Cl diffusion along the Cu(111)/Al-terminated α-Al2O3(0001) coincidence interface, matched at 13:4 surface cells, rotated by 13.9°, Al2O3 strained by -4.2% and -4.2%
functional: RPBE
remark: the same calculation in r2SCAN missed its lab check; an idealized interface; the cell's two interfaces act on each other across the thin layer
E_m of the Cl–vacancy complex on Cu sites, ∥ [-101]: 1.63 eV
E_m of the Cl–vacancy complex on Cu sites, ∥ [1-21]: 1.63 eV

amorphous multicomponent oxide with In, Ga and Zn cations in a mole ratio of 1:4:1, O atom (bonded to 2 Ga and 2 Zn; 2.94 Å from the defect) at an O vacancy (charge 0; the missing O was bonded to 1 In, 2 Ga and 1 Zn; nearest metals Ga at 1.5 Å, Zn at 1.8 Å, In at 2.3 Å, Ga at 2.8 Å and Zn at 3.1 Å)
functional: r2SCAN
remark: not checked against measurements; a learned potential made the glass; with the core hole its sign may differ
initial-state O 1s core-level binding energy shift relative to the O average in the defect-free film: -0.37 eV
O 1s BE shift (initial state only, same atom, defective minus pristine): 0.02 eV

the reaction Rh(acac)(CO)2* → Rh(acac)(CO)* + CO* on Rh(211) precovered with 11.2 B per nm², 1.78 nm² cell, acac: acetylacetonate
functional: harmonic transition-state theory on r²SCAN+rVV10//rev-vdW-DF2
remark: the same calculation in rev-vdW-DF2 missed its lab check on clean surfaces' barriers; the surface itself rearranges; the slab's lower magnetic state isn't used; may be too fast, as any rise to the separated fragments isn't counted
log10 of the forward rate constant in s⁻¹ at 200 °C: 11.4
log10 of the forward rate constant in s⁻¹ at 300 °C: 11.7
log10 of the forward rate constant in s⁻¹ at 400 °C: 11.9
log10 of the reactive uptake coefficient per gas-surface collision at T = 300 °C: 0.0

SiHCl3 adsorbed on Si-terminated tetragonal WSi2(112) precovered with 14.5 F per nm², 1.24 nm² cell
functional: rev-vdW-DF2
remark: the surface itself rearranges; the layer rearranges into a lower form than its reference; the layer has a lower arrangement that the search missed; may include a further rebuilding of the surface
adsorbate net charge from Bader charge analysis: 0.04 e
change in work function due to adsorption: 0.02 eV
highest harmonic vibrational frequency of the adsorbate: 2148 cm⁻¹